Computed values

* Zr2RuIr3Si4 in No. 115: r²SCAN formation enthalpy -1.0 eV atom⁻¹